Computed values

## Ta2YNdO8 in No. 3
PBEsol results
mean bond length at the Nd site for 8-fold coordination: 2.418 Å
mean bond length at the Y site for 8-fold coordination: 2.373 Å